Simulation summary

Formula, Symmetry, System, Theory, Remark, Result
orthorhombic potassium metaniobate, -, "substitutional Se impurity at the Nb site, 1 in 6", r²SCAN, -, "lattice parameter along the a axis 3.985 Å; length of lattice vector b 5.731 Å; c-axis lattice parameter 5.771 Å; ⟨dNN⟩ (dopant site, 6-fold coordination) 2.042 Å; relative variation of the volume per atom 1.285 %"
tetragonal CoIr2Nb, P4/mmm, "substitutional Mn impurity at the Co site, 1 in 8", GGA-PBEsol, -, electronic DOS in a window of about ±0.4 eV centered on the Fermi energy 0.648 states/eV per atom; degree of spin polarisation around EF -4.57 %; net magnetic moment of the simulation cell (spin only) 1.431 μB; largest single-site spin moment (m_max) 1.636 μB
tetragonal Co2ZrP2, I4/mmm, -, GGA-PBEsol, -, lattice parameter along the a axis 3.658 Å; c-axis lattice parameter 9.284 Å; volumetric mass density 7.245 g/cm³; ⟨dNN⟩ 2.311 Å; shortest interatomic distance 2.183 Å
Co4PtNi, Pmm2, "(110) surface, 8.2 Å film", DFT-LDA, -, electronic DOS in a window of about ±0.2 eV centered on the Fermi energy 1.150 states/eV per atom; degree of spin polarisation around EF -68.50 %; largest single-site spin moment (m_max) 1.747 μB
monoclinic Zn5CdSSe5, Cm, "neutral Zn vacancy (site 2 of 5), 36-atom cell, from the pure elements", r²SCAN, -, formation energy 3.78 eV
orthorhombic Ga4Zn3NiSr2, C222, -, r²SCAN, -, electronic DOS in a window of about ±0.4 eV centered on the Fermi energy 0.445 states/eV per atom
rhombohedral PbSnFeLiO6, R3, -, SCAN, "doubtful: the run may have ended in a false, metastable or unconverged electronic or spin state", electronic DOS in a window of about ±0.4 eV centered on the Fermi energy 0.196 states/eV per atom; degree of spin polarisation around EF -43.84 %; largest single-site spin moment (m_max) 1.442 μB
tetragonal CoWZrSi2, I-4m2, -, BEEF-vdW, -, total magnetic moment per atom 0.25 μ_B/atom
orthorhombic PtIr5W2, Amm2, "neutral W vacancy (site 2 of 2), 32-atom cell, from the pure elements", r2SCAN-L, doubtful: it includes the strain energy of another functional's geometry, formation energy 1.47 eV
trigonal Hf9MgCa2N3, P-3m1, -, rMS-RPBEl, -, electronic DOS in a window of about ±0.4 eV centered on the Fermi energy 0.676 states/eV per atom
NiPdP, -, "(100)-oriented film, about 14 Å thick (on the ordered crystal's own axes), with Mn for the outermost Ni", GGA-PBEsol, -, computed Eg 0.00 eV
MnGe4Se5, -, "(100)-oriented film, about 9 Å thick", SOGGA, -, computed Eg 0.35 eV
monoclinic GaCsSe2, C2/c, "substitutional Bi impurity at the Se site, 1 in 16", sX-LDA, doubtful, computed largest energy gap near the Fermi level 1.183 eV
monoclinic SnGe4Si, Cm, "(010) surface, 6.1 Å film, hydrogen-capped", HSE12s, -, computed Eg 2.02 eV
tetragonal In2PSb, I-42d, -, HSE, -, computed smallest direct gap 0.698 eV
rhombohedral Ga2NAs, R3m, "neutral As vacancy, 28-atom cell", TPSS, -, electronic DOS in a window of about ±0.4 eV centered on the Fermi energy 0.100 states/eV per atom
rhombohedral Fe3CrTa2, R-3m, "substitutional Mn impurity at the Cr site, 1 in 4", AM05, -, electronic DOS in a window of about ±0.4 eV centered on the Fermi energy 1.342 states/eV per atom; degree of spin polarisation around EF -7.17 %; net magnetic moment of the simulation cell (spin only) 3.159 μB; largest single-site spin moment (m_max) 0.366 μB
monoclinic IrRuY4, C2/c, "neutral Ru vacancy, 24-atom cell", DFT-LDA, -, electronic DOS in a window of about ±0.4 eV centered on the Fermi energy 0.951 states/eV per atom
orthorhombic Ga4CoCa, Pmma, "(001) surface, 13.5 Å film", HSE, -, WF 3.11 eV
tetragonal Ir4La2GeAs3, P-4m2, "substitutional Ga impurity at the Ge site, 1 in 4", r²SCAN, -, "lattice parameter along the a axis 4.273 Å; c-axis lattice parameter 10.19 Å; ⟨dNN⟩ (dopant site, 4-fold coordination) 2.503 Å; relative variation of the volume per atom -0.082 %"
alpha-Sn, Fd-3m, "Co substituting for Sn, 1 in 32", r²SCAN, -, largest single-site spin moment (m_max) 1.906 μB
monoclinic Mg6TeSe5, C2/m, -, PET-OMat-S (machine-learned potential), -, transverse acoustic velocity vT in polycrystalline form 2.994 km s⁻¹; θD from elastic constants 352.6 K
orthorhombic ZnBeSeTe, Pmm2, "neutral Be-on-Te antisite defect, 32-atom cell, from the pure elements", DFT-LDA, doubtful: it includes the strain energy of another functional's geometry, formation energy 4.48 eV
TaSiGe2, P-4m2, -, DFT-LDA, doubtful: it includes the strain energy of another functional's geometry, energy relative to the composition-weighted average of SiGe and TaGe in their F-43m forms 155.8 meV per atom